* Ru-site Bi in amorphous Ru<sub>50</sub>Ta<sub>50</sub>, mean over sites: DFT (r2SCAN) (remark: this method missed its lab check; a learned potential made the glass; some hops differ from the host atom's; only 1 site gave a value; sites were chosen for an easy hop of the host's atom) difference in vacancy-mediated diffusion activation energy from Ru self-diffusion, taken as barrier difference less vacancy binding energy -1.15 eV
* V on Ru's site in amorphous Ru72B28, mean over sites: DFT (r2SCAN) (remark: this method missed its lab check; a learned potential made the glass; sites were chosen for an easy hop of the host's atom) difference in vacancy-mediated diffusion activation energy from Ru self-diffusion, taken as barrier difference less vacancy binding energy -0.15 eV
* Pd on Ru's site in amorphous Ru50Ti50, mean over sites: PBEsol on r2SCAN geometries (remark: the same calculation in r2SCAN missed its lab check; a learned potential made the glass; sites were chosen for an easy hop of the host's atom) difference in vacancy-mediated diffusion activation energy from Ru self-diffusion, taken as barrier difference less vacancy binding energy -0.33 eV